Computed values

With LAK + Boltzmann transport with a constant mean free path, we obtain for Ru5Si3 (Pbam) (r2SCAN structure, axes c < a < b) (remark: the same calculation in r2SCAN missed its lab check; the mean Hall coefficient's sign depends on the scattering that is assumed; so anisotropic that a polycrystal's value can lie far from the mean) an apparent carrier concentration from the magnitude of the mean Hall coefficient at 295 K of 9.55 ×10²² cm⁻³ and a Hall mobility per nm of mean free path at 295 K of 0.406 cm2/V·s.
With r2SCAN + spin-orbit coupling + Boltzmann transport with a constant mean free path, we obtain for La2Zn3Ge6 (Cmcm) (r2SCAN structure, axes c < a < b) (remark: the same calculation in r2SCAN missed its lab check; so anisotropic that a polycrystal's value can lie far from the mean) an apparent carrier concentration from the magnitude of the mean Hall coefficient at 295 K of 0.593 ×10²² cm⁻³ and a Hall mobility per nm of mean free path at 295 K of 2.47 cm2/V·s.
Calculations on Hf2Cd (I4/mmm) (r2SCAN structure) with r2SCAN + spin-orbit coupling + Boltzmann transport with a constant mean free path (remark: the same calculation in r2SCAN missed its lab check) yield an apparent carrier concentration from the magnitude of the mean Hall coefficient at 295 K of 1.22 ×10²² cm⁻³ and a Hall mobility per nm of mean free path at 295 K of 2.92 cm2/V·s.
Calculations on KAu5 (P6/mmm) (r2SCAN structure) with PBEsol + Boltzmann transport with a constant mean free path (remark: the same calculation in r2SCAN missed its lab check) yield an apparent carrier concentration from the magnitude of the mean Hall coefficient at 295 K of 2.28 ×10²² cm⁻³ and a Hall mobility per nm of mean free path at 295 K of 1.56 cm2/V·s.
With LAK + Boltzmann transport with a constant mean free path, we obtain for hexagonal Laves phase YOs2 (r2SCAN structure) (remark: the same calculation in r2SCAN missed its lab check) an apparent carrier concentration from the magnitude of the mean Hall coefficient at 295 K of 4.78 ×10²² cm⁻³ and a Hall mobility per nm of mean free path at 295 K of 1.23 cm2/V·s.
Calculations on LuPdAl (P-62m) (r2SCAN structure) with HSE06 + Boltzmann transport with a constant mean free path (remark: the same calculation in r2SCAN missed its lab check; so anisotropic that a polycrystal's value can lie far from the mean) yield an apparent carrier concentration from the magnitude of the mean Hall coefficient at 295 K of 9.29 ×10²² cm⁻³ and a Hall mobility per nm of mean free path at 295 K of 0.546 cm2/V·s.
Calculations on MgAuGa (P-62m) (r2SCAN structure) with r2SCAN + spin-orbit coupling + Boltzmann transport with a constant mean free path (remark: the same calculation in r2SCAN missed its lab check; the mean Hall coefficient's sign depends on the scattering that is assumed) yield an apparent carrier concentration from the magnitude of the mean Hall coefficient at 295 K of 7.90 ×10²² cm⁻³ and a Hall mobility per nm of mean free path at 295 K of 0.518 cm2/V·s.
Calculations on YPtGe (Pnma) (r2SCAN structure, axes b < a < c) with HSE06 + Boltzmann transport with a constant mean free path (remark: the same calculation in r2SCAN missed its lab check; so anisotropic that a polycrystal's value can lie far from the mean) yield an apparent carrier concentration from the magnitude of the mean Hall coefficient at 295 K of 2.56 ×10²² cm⁻³ and a Hall mobility per nm of mean free path at 295 K of 1.38 cm2/V·s.